Simulation summary

According to HSE06-D3(BJ)//r2SCAN+rVV10, the reaction O-H* + O-InMe2* → (O)2InMe* + CH4 (later ligand exchange; following O-H* + InMe3 → O-InMe2* + CH4; the grafted In is bonded to one O of the surface) on amorphous SiO2 with 4.1 OH groups per square nanometer (1.45 nm² simulation cell) (remark: not checked against measurements; includes a rearrangement after desorption; one patch of a glass that a learned potential made) has a desorption energy of the volatile product of -0.14 eV.

According to r2SCAN+rVV10, the reaction SiH4(g) + Cl* → SiH3* + HCl(g) (exchange with a surface group; the two bonds swap partners) at a surface Si atom on Cl-covered Si(001)-2×1 (2.36 nm² cell) (remark: not checked against measurements; includes a rearrangement after desorption; other bonds change too) has a desorption energy of the volatile product of -0.10 eV.